DFT results

transition-state theory on RPBE//r²SCAN+rVV10 gives the etch step (*O)SiF3 + CF2(g) → SiF3-CF2-*O (CF2 inserting into the Si-O back bond; once the site has reacted with 1 HF) on a-SiO2 (4.1 F/nm²) (at a site with one Si that starts bonded to F at 1.56, F at 1.57, F at 1.57 and O at 1.61 Å, whose 1.61 Å bond breaks, 1.45 nm² cell) (remark: r2SCAN+rVV10 missed its lab check on barriers; one patch of a glass that a learned potential made; one site of one small amorphous model; the surface is metastable, as it has a lower form) a log10 of the rate of crossing the barrier in s⁻¹ (from the gas at 1 Torr, per free site, 25 °C) of -19.6, a log10 of the rate of crossing the barrier in s⁻¹ (from the gas at 1 Torr, per free site, 250 °C) of -11.2 and a log10 of the rate of crossing the barrier in s⁻¹ (from the gas at 1 Torr, per free site, 600 °C) of -6.5.